Computed values

Task: estimate the ωB97M-V/C-PCM//B3LYP-D4 result for the aqueous reaction of H3PO4 with Zr(OH)3-NHZr(OH)3 (a model cluster for the oxidised surface of zirconium nitride) that breaks the Zr–N bond (3 additional explicit water molecules, 1 M etchant, pathway in which the metal first binds the incoming group) (remark: this method missed its lab check; rough, as its top isn't a saddle; the metal has fewer neighbors than in many solids, so may react far more easily than its film; the metal may hold too few waters; ωB97M-V's barriers on metals are below measured ones; forms with a further bridge, which can be much lower, were left out).
Answer: Gibbs free energy barrier at 25 °C (largest rise from the reactants or any preceding minimum) 80.6 kJ/mol and lg(k/s⁻¹) per bond from Eyring theory at 25 °C and c(etchant) = 1 mol/L -1.3

Q: What does r²SCAN give for rock-salt mercuric telluride (remark: without dispersion, so weakly bound layers or chains may lie too far apart; the lattice has imaginary phonons at 295 K in one or more functionals)?
A: The unit-cell parameter a is 6.092 Å.

Q: What does r²SCAN+rVV10//rev-vdW-DF2 give for CH2C(CH2)NH2(ads) → CH2C(CH2)NH(ads) + H(ads) on the Cu(111) surface (remark: the same calculation in rev-vdW-DF2 missed its lab check)?
A: The activation energy (E_a) relative to the adsorbed reactant state is 1.47 eV.

Q: What does transition-state theory on r²SCAN+rVV10 give for the reaction [C5H14NSi]* + TaCl5 → Cl* + [C5H14NSi]TaCl4* at a full inhibitor layer of (dimethylamino)trimethylsilane (bound by SiMe3(NMe2) → SiC5H14N* + ½ H2; 2.0 per nm²) on bare tungsten(110) (1.48 nm² surface unit cell, gas-phase pressure of 10 Pa) (remark: not checked against measurements; an unconfirmed saddle; its electronic state is in doubt; other bonds change too; the product can fall back, so it assumes a further step that takes 1 s; with estimated vibrations)?
A: The log10(r_net / s⁻¹) per site at 250 °C, competing reactions neglected is -0.4, the log10(r_net / s⁻¹) per site at 400 °C, competing reactions neglected is -0.6 and the log10(r_net / s⁻¹) per site at 550 °C, competing reactions neglected is -2.1.